{"compound": "orthorhombic KScRu₂O₆", "space_group": "#38", "method": "DFT-PBEsol", "magnetization M [μB/atom]": 0.15}
{"compound": "trigonal PdNi", "space_group": "#164", "method": "DFT (LDA)", "DOS near EF (about ±0.2 eV) [states/eV per atom]": 1.991, "Fermi velocity averaged over the Fermi surface [10⁵ m/s]": 2.040, "spin polarisation near the Fermi level [%]": -72.32, "largest single-site spin moment (m_max) [Bohr magnetons]": 0.791}